Simulation summary

According to PBEsol on HSE06 geometries, the Zn-N pair (Zn_{Si}–N_{Si}) in Si (charge 0, spin 1/2, about Cs symmetry, nucleus: Si with 3 Si at 2.32 to 2.36 Å and 1 Zn at 2.48 Å, with the most spin, mean of 2 alike) (remark: the isotropic part lacks core polarization) has an isotropic ²⁹Si hyperfine coupling a of -49.6 MHz and an axial ²⁹Si hyperfine coupling b (A∥ = a + 2b) of -14.1 MHz. According to r²SCAN on HSE06 geometries, the vacancy-vacancy pair (V_{O}–V_{O}) in low quartz (SiO2) (charge +1, spin 1/2, about C1 symmetry, nucleus: Si with 2 O at 1.64 Å and 1 Si at 2.41 Å, with the most spin) (remark: this charge is never the stable one; the isotropic part lacks core polarization) has an isotropic ²⁹Si hyperfine coupling a of -731 MHz and an axial ²⁹Si hyperfine coupling b (A∥ = a + 2b) of -63.5 MHz. At the r²SCAN on HSE06 geometries level, the F-C pair (F_{i}–C_{i}) in 4H-SiC in #186 (4H polytype, charge -2, spin 1/2, about Cs symmetry, nucleus: Si with 5 C at 1.86 to 1.95 Å, 1.87 Å from the atom with the most spin) (remark: the isotropic part lacks core polarization) shows an isotropic ²⁹Si hyperfine coupling a of 22.3 MHz and an axial ²⁹Si hyperfine coupling b (A∥ = a + 2b) of 0.32 MHz. At the r²SCAN on HSE06 geometries level, As on the N site (As_{N}) in β-Si3N4 (charge -1, spin 1/2, on the N site with 3 Si at a mean 1.74 Å, about C1 symmetry, nucleus: Si with 4 N at 1.72 to 1.80 Å and 1 Si at 2.44 Å, 2.44 Å from the atom with the most spin) (remark: this charge is never the stable one; the isotropic part lacks core polarization) shows an isotropic ²⁹Si hyperfine coupling a of -40.6 MHz and an axial ²⁹Si hyperfine coupling b (A∥ = a + 2b) of -17.1 MHz. According to r²SCAN on HSE06 geometries, the vacancy-P pair (V_{Si}–P_{Ge}) in zinc blende SiGe (an ordered alloy, charge -2, spin 1/2, about Cs symmetry, nucleus: Si with 4 Ge at 2.40 Å, 6.24 Å from the atom with the most spin, mean of 2 alike) (remark: the isotropic part lacks core polarization) has an isotropic ²⁹Si hyperfine coupling a of -7.88 MHz and an axial ²⁹Si hyperfine coupling b (A∥ = a + 2b) of -1.00 MHz. At the PBEsol on HSE06 geometries level, the vacancy-N pair (V_{O}–N_{O}) in sinoite (Si2N2O) (charge +2, spin 1/2, about Cs symmetry, nucleus: Si with 1 O at 1.62 Å and 3 N at 1.72 to 1.73 Å, 3.22 Å from the atom with the most spin, mean of 2 alike) (remark: the isotropic part lacks core polarization) shows an isotropic ²⁹Si hyperfine coupling a of 2.56 MHz and an axial ²⁹Si hyperfine coupling b (A∥ = a + 2b) of -0.28 MHz. According to r²SCAN on HSE06 geometries, Si on Hf's site in HfSiO4 in I41/amd (charge +1, spin 1/2, about C1 symmetry, nucleus: Si with 4 O at 1.57 to 1.67 Å, 1.67 Å from the atom with the most spin) (remark: a lower, rearranged state exists; the isotropic part lacks core polarization) has an isotropic ²⁹Si hyperfine coupling a of 29.5 MHz and an axial ²⁹Si hyperfine coupling b (A∥ = a + 2b) of -0.52 MHz.